Computed values

Crystal & Symmetry & Case & Functional & Remark & Result \\
\hline
ThTl2F6 & P-62m & neutral vacant fluorine site (Va_{F}) (1-fold site), 27 atoms per supercell, pure elements as reference & DFT-PBEsol & - & ΔEf 5.15 eV \\
Ni3GeSi2 & P21/m & (001) surface, 7.9 Å film & r2SCAN+rVV10 & - & mean density of states in a window of roughly ±0.2 eV centred on EF 0.433 states/eV per atom \\
Ga4Al3N7 & R3m & - & DFT-HSE06 & - & theoretical width of the largest electronic gap close to EF 3.596 eV; theoretical highest occupied to lowest unoccupied eigenvalue gap 3.596 eV \\
Ti3ZnN2 & P6_3/mmc & - & DFT-PBEsol & - & mean density of states in a window of roughly ±0.4 eV centred on EF 0.486 states/eV per atom \\
YRhF6 & R-3 & manganese atom occupying a rhodium lattice site (Mn_{Rh}), 1 out of 4 & PBEsol+DMFT & - & largest persistent d-electron local moment in the paramagnet 3.913 μ_B; max. instantaneous d moment 3.958 μ_B \\
Ni4Co2AuIn3 & Pm & - & DFT-PBEsol & - & net magnetization 0.40 μ_B/atom \\
CaSiO3-walstromite & - & scandium atom occupying a calcium lattice site (Sc_{Ca}) (site 1 of 3), 1 out of 6 & DFT (LDA) & doubtful: it includes the strain energy of another functional's geometry & substitutional energy 1.80 eV \\
InSbS & Cm & - & rev-vdW-DF2 & - & volume per atom 27.9 Å^3/atom \\